First-principles data

| formula | symmetry | system | theory | remark | result |
|---|---|---|---|---|---|
| a-Al2O3 with an OH site density of 7.2 sites/nm² | - | reaction Mo(C6H6)2 → Mo(C6H6)* + C6H6 at a full inhibitor layer of aniline (bound by aniline + OH* → C6H6N* + H2O; 4.5 per nm²), cell footprint 1.11 nm², gas pressure set to 10 Pa | transition-state theory on rev-vdW-DF2//r2SCAN+rVV10 | not checked against measurements; a structure isn't fully relaxed; a surface atom is drawn up, over an unknown barrier; from a constrained structure, not a true saddle; one patch of a glass that a learned potential made; the slab has a lower form; with estimated vibrations | log10 of the forward rate constant from the adsorbed state (s⁻¹) at 250 °C -77.8 |
| bare Mo(110) slab | - | Cl atom (bonded to 3 Mo of the surface) of reacted HfCp2Cl2 (split into C10H9ClHf (on Mo), H (on Mo) and Cl (on Mo)), surface coverage 0.89 nm⁻² | r2SCAN ΔSCF on r2SCAN+rVV10 geometries | its lab check passed, but had no case like this; other products may be lower | Cl 2p3/2 XPS peak position on a Fermi-referenced binding-energy scale calibrated with one measured line 199.36 eV |
| indium gallium zinc oxide (InGaZnO4) | P2/m | N_O–Sn_Ga pair, Ga and Zn ordered in rows, charge +1, spin 1/2, on the O site with 2 Ga and 2 Zn at a mean 2.03 Å, about C1 symmetry, nucleus: N with 1 Ga at 1.92 Å, 1 Zn at 1.98 Å and 1 Sn at 2.03 Å, part of the defect and with the most spin | HSE | - | ¹⁴N principal hyperfine coupling constant (smallest in magnitude) -8.43 MHz; ¹⁴N A-tensor eigenvalue of intermediate magnitude -8.97 MHz; principal ¹⁴N hyperfine coupling constant of largest magnitude 108 MHz; core-polarization contribution to the ¹⁴N isotropic hyperfine coupling constant -39.8 MHz |
| 1T-PtS2 monolayer, free-standing, with adjacent upper-face and lower-face S vacancies at minimum separation and one Ti atom | - | - | r2SCAN+rVV10 | not checked against measurements; may not be converged; the empty opening is metastable; a trap on the path costs more to leave | Eb for penetration through the sheet, from the landing site 0.34 eV |